AlCpCl2 adsorbed on Al-terminated γ-TiAl(110)
functional: rev-vdW-DF2
shortest bond from adsorbate Al to surface Ti: 2.68 Å
shortest bond from adsorbate Al to surface Al: 2.79 Å
shortest bond from adsorbate Cl to surface Al: 2.38 Å
longest C-C bond length within the adsorbate: 1.45 Å
Al-C bond length within the adsorbate: 2.10 Å
Al-Cl bond length within the adsorbate: 2.42 Å